Na4Al3Ge3O12Cl sodalite, calculated at 300 K / r2SCAN meta-GGA / ω at 50% κph accumulation: 38 cm-1 / ω at 90% κph accumulation: 90 cm-1
perovskite RbMnF3, calculated at 300 K / r2SCAN+U / ω at 50% κph accumulation: 109 cm-1 / ω at 90% κph accumulation: 263 cm-1
MgTiNi2Bi2 (I-42d), at 300 K / r2SCAN meta-GGA / ω at 50% κph accumulation: 53 cm-1 / ω at 90% κph accumulation: 89 cm-1
layered LiRhO2, calculated at 300 K / r2SCAN meta-GGA / ω at 50% κph accumulation: 123 cm-1 / ω at 90% κph accumulation: 399 cm-1
monoclinic LiCrW2O8 (C2/c), calculated at 600 K / r2SCAN+U / ω at 50% κph accumulation: 65 cm-1 / ω at 90% κph accumulation: 355 cm-1
monoclinic Sc4Te5S (C2/m), calculated at 600 K / r2SCAN+rVV10 / ω at 50% κph accumulation: 39 cm-1 / ω at 90% κph accumulation: 83 cm-1
MnGa2Se2S2 (P1), at 600 K / r2SCAN meta-GGA / ω at 50% κph accumulation: 40 cm-1 / ω at 90% κph accumulation: 71 cm-1
Bi2AsS2 (C2/m), at 600 K / r2SCAN+rVV10 / ω at 50% κph accumulation: 31 cm-1 / ω at 90% κph accumulation: 75 cm-1
Nb3O7F (Cm), at 300 K / r2SCAN meta-GGA / ω at 50% κph accumulation: 90 cm-1 / ω at 90% κph accumulation: 327 cm-1
ZnRuO4 (P2/c), at 600 K / r2SCAN meta-GGA / ω at 50% κph accumulation: 79 cm-1 / ω at 90% κph accumulation: 278 cm-1
rhombohedral MgGa2Se2S2 (R-3m), calculated at 600 K / r2SCAN+rVV10 / ω at 50% κph accumulation: 63 cm-1 / ω at 90% κph accumulation: 109 cm-1
SrAlGeF (P4/nmm), at 300 K / r2SCAN meta-GGA / ω at 50% κph accumulation: 71 cm-1 / ω at 90% κph accumulation: 250 cm-1
orthorhombic MgSnAsP (I212121), calculated at 600 K / r2SCAN+rVV10 / ω at 50% κph accumulation: 39 cm-1 / ω at 90% κph accumulation: 94 cm-1
cubic K2B12H12 (Fm-3), calculated at 300 K / r2SCAN meta-GGA / ω at 50% κph accumulation: 52 cm-1 / ω at 90% κph accumulation: 97 cm-1
antifluorite K2O, calculated at 300 K / r2SCAN meta-GGA / ω at 50% κph accumulation: 75 cm-1 / ω at 90% κph accumulation: 157 cm-1
salesite (Cu(IO3)(OH)), calculated at 300 K / r2SCAN+rVV10 / ω at 50% κph accumulation: 55 cm-1 / ω at 90% κph accumulation: 158 cm-1